Calculated properties

At the optPBE-vdW level, InAl3P2SbAs [Cm] (-2% biaxial strain in the (100) plane) shows a calculated bandgap energy of 0.97 eV.